Within r2SCAN with semicore states, an O atom (bonded to 3 In and 1 Zn at 1.89 to 2.37 Å) in amorphous In-Ga-Zn oxide (In:Ga:Zn = 10:1:1) (defect-free, quenched sample 7) (remark: such values missed their lab check; a learned potential made the glass) is found to have a quadrupole coupling C_Q of ¹⁷O of 2.47 MHz.
Within HSE06 on r2SCAN geometries, an O atom (bonded to 2 In and 2 Zn; 3.03 Å from the defect) at interstitial H (charge -1; as H on metal; nearest metals Zn at 1.6 Å, Zn at 2.2 Å, Zn at 2.7 Å, In at 2.8 Å and Zn at 3.0 Å) in a-In-Zn-O (cation ratio In:Zn = 2:1) (remark: such values missed their lab check; a learned potential made the glass; usually not the lowest form at this charge; includes a lasting rearrangement of the glass) is found to have a quadrupole coupling C_Q of ¹⁷O of 3.71 MHz.
Within LAK on r2SCAN geometries, an O atom (bonded to 1 In and 2 Ga; 3.53 Å from the defect) at interstitial H (charge -1; as a hydroxyl; nearest metals Ga at 2.3 Å, Ga at 2.5 Å, In at 2.5 Å, In at 3.2 Å and In at 3.2 Å) in amorphous In-Ga oxide (In:Ga = 1:1) (remark: such values missed their lab check; a learned potential made the glass; metals trap two of the electrons, and in HSE06 such forms are almost never as stable as charge +1; includes a lasting rearrangement of the glass; the sign means little, as η is near 1) is found to have a quadrupole coupling C_Q of ¹⁷O of 5.55 MHz.
Within r2SCAN, an O atom (bonded to 4 In; 3.56 Å from the defect) (the higher in coupling of 2 such) at an O vacancy (charge 0; the missing O was bonded to 2 In and 1 Ga; nearest metals In at 1.9 Å, In at 2.1 Å, Ga at 2.1 Å, In at 3.4 Å and In at 3.5 Å) in amorphous In-Ga oxide (In:Ga = 3:1) (remark: such values missed their lab check; a learned potential made the glass; it may ionize in a larger cell) is found to have a quadrupole coupling C_Q of ¹⁷O of -1.54 MHz and a field-gradient asymmetry η of 0.49.
An O atom (bonded to 1 In and 3 Zn; 3.05 Å from the defect) at interstitial H (charge +1; as a hydroxyl; nearest metals Zn at 2.4 Å, In at 2.6 Å, In at 2.7 Å, In at 2.8 Å and Zn at 2.8 Å) in a-In-Zn-O (cation ratio In:Zn = 5:1) was studied in LAK on r2SCAN geometries (remark: such values missed their lab check; a learned potential made the glass), where its quadrupole coupling C_Q of ¹⁷O equals -0.75 MHz.
An O atom (bonded to 3 Ga and 1 Zn at 1.83 to 2.44 Å) in a-Ga-Zn-O (cation ratio Ga:Zn = 5:1) (defect-free, quenched sample 3) was studied in LAK on r2SCAN geometries (remark: such values missed their lab check; a learned potential made the glass), where its quadrupole coupling C_Q of ¹⁷O equals 4.05 MHz.
Within HSE06 on r2SCAN geometries, an O atom (bonded to 3 Zn; 2.53 Å from the defect) at an O vacancy holding one H (charge -1; as H on metal; the missing O was bonded to 3 Zn; nearest metals Zn at 1.7 Å, Zn at 1.7 Å, Zn at 2.8 Å, Zn at 3.1 Å and In at 3.1 Å) in a-In-Zn-O (cation ratio In:Zn = 1:2) (remark: such values missed their lab check; a learned potential made the glass; it may ionize in a larger cell; metals trap two of the electrons, and in HSE06 such forms are almost never as stable as charge +1; includes a lasting rearrangement of the glass) is found to have a quadrupole coupling C_Q of ¹⁷O of 5.47 MHz.
Within r2SCAN, an O atom (bonded to 2 In and 2 Zn; 1.64 Å from the defect) at an O vacancy holding two H (charge +2; as one H on metal and a hydroxyl; the missing O was bonded to 3 In and 1 Zn; nearest metals In at 2.1 Å, In at 2.2 Å, Zn at 2.7 Å, In at 2.7 Å and Zn at 2.9 Å) in amorphous InGaZnO_x (In/Ga/Zn molar ratio 3/1/1) (remark: such values missed their lab check; a learned potential made the glass) is found to have a quadrupole coupling C_Q of ¹⁷O of -2.82 MHz and a field-gradient asymmetry η of 0.89.